First-principles data

CaxLa1−xVO3 (x = 0.375) in Pnma, no. 62, random substitutional alloy / r2SCAN+U / mean sizes of spin moments in atomic spheres (V) 1.21 μB
ordered inverse spinel Mg2TiO4, N on the O site (N_O), Wyckoff 8d, x = 0.26, y = 0.48, z = 0.98 / hybrid DFT (HSE06) (remark: further charges may be stable) / transition level above valence band (+3/+2) 1.31 eV / transition level below conduction band (+3/+2) 3.92 eV / transition level above valence band (+2/+1) 1.83 eV / transition level below conduction band (+2/+1) 3.40 eV / transition level above valence band (+1/0) 1.90 eV / transition level below conduction band (+1/0) 3.33 eV
SiS2 in P21/c / r2SCAN+rVV10 / calculated layer band gap 3.84 eV / calculated layer least direct gap 3.84 eV
trigonal Zr6O in P-31m, no. 162, (10-10) slab, terminated by 2 Zr over Zr2O / DFT (r2SCAN) / tensile surface stress averaged over directions 2.4 N/m